Calculated properties

r2SCAN predicts that monoclinic Li3Ca2OsO6 in C2/m has an electron effective mass along a of 3.7 mₑ. r2SCAN+rVV10 predicts that orthorhombic TbDyS2Cl2 in Pmm2 has an electron effective mass along a of 0.49 mₑ, an electron effective mass along c of 0.77 mₑ and a me*[010] of 1.8 mₑ. r2SCAN+rVV10 gives tetragonal La2MgN2I2 in I4/mmm an effective mass of conduction electrons within the a–b plane of 0.88 mₑ and an electron effective mass along c of 0.58 mₑ. r2SCAN+rVV10 predicts that orthorhombic Ag2GeTe2Se in Cmc21 has an electron effective mass along c of 0.059 mₑ, an electron effective mass along a of 0.12 mₑ and a me*[010] of 0.13 mₑ. r2SCAN+U predicts that monoclinic LaV(PO4)2 in C2 has an electron effective mass along a of 40 mₑ. r2SCAN+rVV10 predicts that RbInPaCl6 in P-31c has an effective mass of conduction electrons within the a–b plane of 17 mₑ and an electron effective mass along c of 14 mₑ. r2SCAN+U gives rhombohedral AgNi2RuO6 in R3 an effective mass of conduction electrons within the a–b plane of 2.4 mₑ and an electron effective mass along c of 1.5 mₑ. r2SCAN gives orthorhombic Cu2HgSiS4 in Pmn21 an electron effective mass along a of 0.19 mₑ, an electron effective mass along c of 0.21 mₑ and a me*[010] of 0.34 mₑ. r2SCAN+U predicts that triclinic Fe(SeO4)F in P-1 has an effective mass of electrons at an angle of 4° to [011] of 6.3 mₑ and a mn* at 22° to the bc-plane normal of 11 mₑ. r2SCAN+rVV10 gives monoclinic AlSbI6 in C2/m an effective mass of electrons at an angle of 24° to [101] of 0.64 mₑ, a me*[010] of 1.5 mₑ and an effective mass of electrons at an angle of 19° to [10−1] of 1.9 mₑ. r2SCAN predicts that TlCuFeSe2 in I-4m2 has an effective mass of conduction electrons within the a–b plane of 1.4 mₑ and an electron effective mass along c of 2.9 mₑ. r2SCAN gives monoclinic Cs2U2O7 (caesium diuranate) in C2/m an electron effective mass along a of 2.3 mₑ and a me*[010] of 2.6 mₑ. r2SCAN+rVV10 predicts that cotunnite (lead dichloride) in Pnma has a me*[010] of 0.65 mₑ, an electron effective mass along a of 0.68 mₑ and an electron effective mass along c of 1.0 mₑ. r2SCAN+rVV10 gives triclinic C6H14CuN4O12 in P-1 an electron effective mass at 7° from the normal to the ac plane of 34 mₑ. r2SCAN predicts that Li5AgS3 in C2/c has an electron effective mass at 8° from the c axis of 0.31 mₑ and an electron effective mass perpendicular to that direction of 0.40 mₑ. r2SCAN gives trigonal K2IrAgH6 in P-3m1 an effective mass of conduction electrons within the a–b plane of 0.78 mₑ and an electron effective mass along c of 0.55 mₑ. r2SCAN gives monoclinic Li2ScPuS4 in P2/m an electron effective mass at 4° from the c axis of 4.3 mₑ, a me*[010] of 7.7 mₑ and a mn* at 4° to the bc-plane normal of 29 mₑ. r2SCAN predicts that monoclinic CsAgAc2F8 in P2/m has a mn* at 2° to the bc-plane normal of 0.70 mₑ, a me*[010] of 0.72 mₑ and an electron effective mass at 2° from the c axis of 0.81 mₑ. r2SCAN+rVV10 predicts that monoclinic C15H17CuN5O in P21 has a mn* at 23° to the bc-plane normal of 6.1 mₑ, a me*[010] of 7.0 mₑ and an effective mass of electrons at an angle of 4° to [10−1] of 14 mₑ. r2SCAN+rVV10 gives Tl2SrPuCl8 in P2/m an electron effective mass along a of 8.4 mₑ and an electron effective mass along c of 14 mₑ. r2SCAN+rVV10 gives Na3Bi2CrSe6 in C2/m an effective mass of electrons at an angle of 10° to [101] of 0.92 mₑ, a me*[010] of 1.3 mₑ and an effective mass of electrons at an angle of 12° to [10−1] of 1.9 mₑ. r2SCAN gives trigonal yttrium oxide fluoride an effective mass of conduction electrons within the a–b plane of 0.92 mₑ. r2SCAN predicts that monoclinic CeY3S6 in P21/m has a me*[010] of 0.52 mₑ, an effective electron mass at 5° to the ab-plane normal of 0.95 mₑ and a me* at 5° from a of 1.7 mₑ. r2SCAN predicts that LiH2As3O9 in P21/c has an electron effective mass at 12° from the c axis of 0.52 mₑ, a me*[010] of 0.56 mₑ and a mn* at 12° to the bc-plane normal of 0.80 mₑ.